First-principles data

formula & space group & case & method & remark & a$_{iso}$(¹¹⁹Sn) [MHz] & anisotropic ¹¹⁹Sn hyperfine coupling constant b (A∥ = a + 2b) [MHz] \\
\hline
rutile SnO2 & P42/mnm & Co on Sn's site, charge 0, spin 1/2, about D2h symmetry, nucleus: Sn with 6 O at 2.04 to 2.11 Å, 3.66 Å from the atom with the most spin, mean of 4 alike & r²SCAN on HSE06 geometries & the isotropic part lacks core polarization & 15.5 & 0.91 \\